{"formula": "WSSe", "sg": "Pnma, orthorhombic", "case": "two-dimensional crystal, 2-layer stack", "xc": "r2SCAN", "remark": "doubtful", "conduction-band effective mass [m_0]": 0.63}
{"formula": "SnIn2CdP4", "sg": "I-42m, tetragonal", "xc": "PBEsol", "conduction-band effective mass [m_0]": 0.04}
{"formula": "ordered Sn0.5Si0.25Ge0.25SSe", "sg": "P1, triclinic", "xc": "r2SCAN+D3(BJ)", "conduction-band effective mass [m_0]": 0.51}
{"formula": "Sr2Ag4Te3S", "sg": "Amm2", "xc": "r2SCAN", "conduction-band effective mass [m_0]": 0.15}
{"formula": "Ga2TiF8", "sg": "C2/m, monoclinic", "xc": "HISS+SOC", "remark": "doubtful", "conduction-band effective mass [m_0]": 3.45}
{"formula": "Sn3PbSeS3", "sg": "Cm, monoclinic", "xc": "SOGGA", "conduction-band effective mass [m_0]": 0.20}
{"formula": "BiSbSe2Te", "sg": "P2_1/m, monoclinic", "xc": "r2SCAN+D3(BJ)", "conduction-band effective mass [m_0]": 0.15}
{"formula": "ThNa2F6", "sg": "P-31m, trigonal", "xc": "HSE12+SOC", "conduction-band effective mass [m_0]": 0.57}
{"formula": "CdCs2AsH", "sg": "P2_1/m, monoclinic", "xc": "TASK", "conduction-band effective mass [m_0]": 0.35}
{"formula": "SiP", "sg": "R3m, rhombohedral", "case": "two-dimensional crystal, 1 monolayer", "xc": "rVV10", "conduction-band effective mass [m_0]": 0.26}
{"formula": "ordered Hf0.75Ti0.25S0.75Se1.25", "sg": "Pm, monoclinic", "case": "two-dimensional crystal, 1 monolayer", "xc": "r2SCAN+rVV10", "conduction-band effective mass [m_0]": 0.40}
{"formula": "TiCu2Li2S4", "sg": "I-42m, tetragonal", "xc": "r2SCAN+rVV10", "conduction-band effective mass [m_0]": 1.78}